Simulation summary

crystal & space group & system & method & remark & result & lab value \\
\hline
TaNbS5 & P2/m & - & LDA & - & density of states N(E) averaged over approximately EF ± 0.4 eV 0.540 states/eV per atom & - \\
La2FeCoO6 & P-1 & - & MACE-MPA-0 (machine-learned potential) & - & bulk modulus B0 131 GPa & - \\
LuNbO4 & P-4m2 & - & PW91 & - & calculated lowest direct band-gap energy E_dir 1.934 eV & - \\
LaTe & P63/mmc & - & SCAN & doubtful: it includes the strain energy of another functional's geometry & heat of formation -1.68 eV per atom & LaTe (Fm-3m): formation enthalpy -279.2 kJ/mol (298 K, Knudsen effusion mass spectrometry) \\
AsAl2BN4 & Cm & - & SCAN & - & CBM effective mass 1.13 mₑ & - \\
Zr4C3 & R-3m & on the lattice of Nb4C3 & PBE+D3(BJ) & - & density of states N(E) averaged over approximately EF ± 0.2 eV 0.360 states/eV per atom & - \\
HgZn4S5 & R3m & - & GGA-PBEsol & - & average volume per atom 20.4 Å³ per atom & - \\
InAlO3 & Cm & - & SevenNet-l3i5+D3(BJ) (machine-learned potential) & - & average volume per atom 11.2 Å³ per atom & - \\